Calculated properties

tin carbide (SnC) in P-6m2, No. 187 by DFT (r2SCAN) → volume per atom 14.5 Å³/atom